Calculated properties

r2SCAN+rVV10 gives hexagonal Zr5Ge3 (P6_3/mcm) a ΔH_f of -0.90 eV/atom.

r²SCAN gives cubic W3Al (Pm-3n) a modulus of rigidity of 155 GPa and a modulus of elasticity in tension of 389 GPa.

r2SCAN+D4 predicts that BiScS3 (P21/m) has a κ_ph,a (300 K, r2SCAN BTE) of 5.31 W m⁻¹ K⁻¹, a κ_lat,b (300 K, BTE, r2SCAN) of 6.84 W m⁻¹ K⁻¹, a c-axis lattice thermal conductivity at 300 K from the Boltzmann transport equation with r2SCAN of 1.24 W m⁻¹ K⁻¹, a relative weight of four-phonon processes in the scattering of heat-conducting phonons at 300 K (r2SCAN Boltzmann transport) of 4.3 %, a thermal-conductivity-weighted median phonon mean free path at 300 K from r2SCAN BTE calculations of 95.7 nm and an isotopically pure average lattice thermal conductivity at 300 K (r2SCAN, BTE) of 4.47 W m⁻¹ K⁻¹.

HSE06 gives monoclinic RuPSe (P2_1/c) a theoretical energy band gap of 0.82 eV.

r²SCAN predicts that the (011) facet of orthorhombic CsSbTeO6 (Imma) has an E_vac − E_VBM of 4.14 eV.

r²SCAN predicts that orthorhombic MnFeCo6 (Amm2) has a modulus of rigidity of 107 GPa and a modulus of elasticity in tension of 270 GPa.

r²SCAN predicts that AuCu3-type YPt3 has a bulk modulus K of 186 GPa.

r²SCAN predicts that NiAs-type scandium monotelluride (P6_3/mmc) has a ΔH_f of -1.34 eV/atom.